First-principles data

ordered InP$_{0.5}$As$_{0.5}$ in P3m1 was studied in PBEsol, where its unit-cell parameter a equals 4.221 Å and its unit-cell edge length c equals 6.938 Å.
Within PBE, the tantalum tungsten silicide TaWSi$_{4}$ in C2/m is found to have a unit-cell parameter a of 8.655 Å, a length of lattice vector b of 3.259 Å and a unit-cell edge length c of 6.516 Å.
Within PBE, the (11-20) surface of TiRh in R-3m (5.9 Å film) (remark: doubtful: it includes the strain energy of another functional's geometry) is found to have a surface formation energy of 1.72 J/m^2.
Within LDA, germanium on the gallium site ($\mathrm{Ge_{Ga}}$) (6-fold site) in gallium telluride Ga$_{3}$Te$_{4}$ in I4$_{1}$/amd (1 in 12) (remark: doubtful: it includes the strain energy of another functional's geometry) is found to have a substitutional energy of 0.33 eV.
Within PBE, tantalum on the titanium site ($\mathrm{Ta_{Ti}}$) (site 2 of 2) in ordered Zr$_{0.25}$Ti$_{0.75}$O$_{2}$ in C222 (16.7% Ta) is found to have a unit-cell parameter a of 5.505 Å, a length of lattice vector b of 9.988 Å, a unit-cell edge length c of 5.514 Å, an average distance from the dopant site to its 6 nearest neighbors of 1.991 Å and a change in cell volume per atom of 1.978 %.
Sb substituting for Mo in WMoSSe3 in P3m1 (1 in 4) was studied in PBE+D3(BJ), where its unit-cell parameter a equals 3.336 Å, its unit-cell edge length c equals 12.41 Å, its average distance from the dopant site to its 6 nearest neighbors equals 2.614 Å and its change in cell volume per atom equals 4.053 %.
the Sr-Ca-La compound Sr$_{6}$Ca$_{3}$La$_{5}$ in Pm was studied in PBEsol, where its mean Ca–neighbor distance (12 nearest neighbors) equals 3.854 Å and its mean La–neighbor distance (12 nearest neighbors) equals 3.872 Å.
Neutral oxygen at an interstitial site ($\mathrm{O_{i}}$) in tungsten titanium nitride WTi$_{7}$N$_{8}$ in P-3m1 (32-atom cell, from the pure elements) was studied in r2SCAN, where its formation energy equals 1.10 eV.
Within MACE-MPA-0+D3(BJ) (machine-learned potential), a neutral Si vacancy (site 2 of 4) in SnSi4C5 in P3m1 (30-atom cell, from the pure elements) is found to have a formation energy of 5.75 eV.
Within PBEsol, Ti substituting for Cr in Cr in Im-3m (6.25% Ti) is found to have a density of electronic states g(E) within roughly 0.4 eV on either side of the Fermi level of 0.642 states/eV per atom.
Within vdW-DF-cx, aluminum on the germanium site ($\mathrm{Al_{Ge}}$) in orthorhombic germanium monoselenide (25% Al) is found to have a computed E$_{gap}$ (HOMO-LUMO) of 0.000 eV.
Within PBEsol, lead on the bismuth site ($\mathrm{Pb_{Bi}}$) in TaBiN$_{2}$S in P-6m2 (25% Pb) is found to have a density of electronic states g(E) within roughly 0.4 eV on either side of the Fermi level of 0.246 states/eV per atom.